Simulation summary

r2SCAN+D3(BJ) predicts that an ultrathin sheet of SnPb₃I₈ has an EA of 3.63 eV.
DFT-PBE predicts that the (11-20) facet of rhombohedral Al₃GaAsSb₃ (R3m) (film thickness 6.5 Å) has a ⟨d_NN⟩ of 2.606 Å, a film thickness (nucleus to nucleus) of 4.975 Å and a shortest interatomic distance d_min of 2.449 Å.
DFT-PBE predicts that the (0 1 0) facet of brookite TiO₂ (film thickness 13.9 Å) has an EA of 5.50 eV. In experiments on TiO2 (rutile, P42/mnm), the electron affinity is 4 eV (single crystal, vacuum-reduced n-type, derived using Au work function 4.9 eV, Au Schottky barrier height).
HSE06@PBE predicts that the (11-20) facet of wurtzite GaAs (film thickness 8.0 Å) has an EA of 3.53 eV. Experiment gives GaAs (F-43m) an electron affinity of 4.07 eV (300 K).
DFT-PBEsol predicts that hexagonal Y₄P₂S₃ (P-6m2) has a mean atomic volume of 23.8 Å³/atom.
DFT-PBEsol predicts that spinel Ge₃N₄ has a formation energy of -0.14 eV atom⁻¹. As measured, Ge3N4 (phase not stated) has a formation enthalpy of -61.9 kJ/mol (298 K).
DFT-PBEsol predicts that the (1 1 0) facet of orthorhombic SnS (Pnma) (film thickness 3.8 Å) has an E_vac − E_VBM of 5.15 eV. Experimentally, SnS (Pnma) has an ionisation energy of 4.71 eV (single crystal, 300 K, XPS).
DFT-PBEsol gives the (0 0 1) facet of orthorhombic GaScO₃ (Pnma) (film thickness 7.5 Å) an EA of 3.72 eV.
DFT-PBE gives the (11-20) facet of rhombohedral Al₃GaN₄ (R-3m) (film thickness 7.3 Å) a ⟨d_NN⟩ of 1.975 Å, a film thickness (nucleus to nucleus) of 5.885 Å and a shortest interatomic distance d_min of 1.923 Å.
rev-vdW-DF2 gives a neutral molybdenum self-interstitial (Moᵢ) in triclinic Mo₂SSe₃ (P-1) (24-atom simulation cell) (remark: doubtful: the moment doesn't fit the electron count, so bands are partly filled on this k-mesh) a M_tot per cell of 3.727 μB and a maximum spin magnetic moment on a single atom of 2.187 μB.
PBE+D4 gives As substituting for S in Se3S (P31) (1 in 9) a calculated maximum gap around the Fermi energy of 0.622 eV and a calculated occupied-unoccupied gap of 0.000 eV.
HSE06+D3(BJ) gives the (10-10) facet of rhombohedral ZnMgO₂ (R-3m) (film thickness 4.3 Å) an EA of 2.85 eV.
HSE06@PBE predicts that an ultrathin sheet of trigonal In₂SeS (P-3m1) (1 monolayer) (remark: doubtful) has an E_vac − E_VBM of 6.78 eV.
PET-OMat-S (machine-learned potential) gives GeSnSi4N8 (Pm) a formation energy of -0.67 eV atom⁻¹.
HSE06@PBE gives neutral silicon on the tin site (Si_Sn) in monoclinic SnSi₂O₆ (C2) (36-atom simulation cell) a calculated maximum gap around the Fermi energy of 5.196 eV and a calculated occupied-unoccupied gap of 5.196 eV.
LAK predicts that Ga5Al2PAs6 (Cm) has a calculated maximum gap around the Fermi energy of 1.782 eV and a calculated occupied-unoccupied gap of 1.782 eV.
DFT-r2SCAN predicts that the (10-11) facet of rhombohedral FeNi (R-3m) (film thickness 6.4 Å) has a density of states N(E) averaged over approximately E_F ± 0.2 eV of 0.835 states/eV per atom, a DOS spin polarization near E_F of -66.86 % and a maximum spin magnetic moment on a single atom of 2.935 μB.
MACE-MPA-0 (machine-learned potential) gives cubic Cd₄S₃O (Pm-3m) a bulk modulus K of 83 GPa.
DFT-PBEsol predicts that B2 CsCl has a calculated E_gap of 5.22 eV. As measured, it has a band gap of 8.3 eV.
PBE+D3(BJ) predicts that a neutral aluminum self-interstitial (Alᵢ) in rhombohedral Al₂TeSe (R3m) (pure-element reservoirs, 28-atom supercell) has an E_f of 1.84 eV.
DFT-r2SCAN gives an ultrathin sheet of rhombohedral GeSb₂Se₂Te₂ (R3m) (2 layers thick) (remark: doubtful: the gap is so narrow that the bands may be crossed or inverted) a calculated E_g (direct) of 0.252 eV.
HSEsol gives the (11-20) facet of trigonal AlGaInAs₃ (P3m1) (film thickness 4.1 Å) a calculated E_g (direct) of 2.498 eV.
PET-OMAD-S (machine-learned potential) predicts that the (0 0 1) facet of orthorhombic PdSi (Pmmn) (film thickness 15.0 Å) has a surface formation energy of 1.21 J m⁻².
DFT-PBEsol gives an ultrathin sheet of V₂Zr₂S₃Se₅ a net magnetic moment μ of 0.16 μ_B/atom.
DFT-r2SCAN predicts that a neutral arsenic-site vacancy (V_As) in tetragonal MnLiAs (P4/nmm) (24-atom simulation cell) (remark: not the ground state) has a density of states N(E) averaged over approximately E_F ± 0.4 eV of 0.561 states/eV per atom, a DOS spin polarization near E_F of 0.75 %, a M_tot per cell of 28.11 μB and a maximum spin magnetic moment on a single atom of 3.688 μB.
DFT-r2SCAN gives zirconium on the titanium site (Zr_Ti) (site 7 of 7) in monoclinic Ti₇HfSi₈ (Pm) (1 in every 14 substituted) an energy of substitution of -0.10 eV.
DFT-PBEsol predicts that a neutral hydrogen interstitial defect (Hᵢ) in rhombohedral AlIn₂YO₆ (R3) (pure-element reservoirs, 40-atom supercell) has an E_f of 1.55 eV.
HSE06@PBE gives carbon on the nitrogen site (C_N) (site 4 of 8) in monoclinic Ge₃Si₃N₈ (Pm) (1 in every 16 substituted) a calculated maximum gap around the Fermi energy of 2.378 eV, a calculated occupied-unoccupied gap of 2.005 eV, a M_tot per cell of 1 μB and a maximum spin magnetic moment on a single atom of 0.245 μB.
DFT (LDA) predicts that a neutral hydrogen interstitial defect (Hᵢ) in monoclinic CuRb₃O₂ (P2₁/c) (24-atom simulation cell) (remark: doubtful) has a M_tot per cell of 0.166 μB and a maximum spin magnetic moment on a single atom of 0.007 μB.
vdW-DF-C09 predicts that a sheet of SiV2MoO10 (P-4) (1 layer) has an EA of 6.44 eV.
MACE-MPA-0 (machine-learned potential) gives BaSrTiSnO6 (F-43m) a mean atomic volume of 13.4 Å³/atom.
DFT (LDA) predicts that the (010) surface of Ga3AlN4 (Cm) (7.9 Å film) has an EA of 4.16 eV.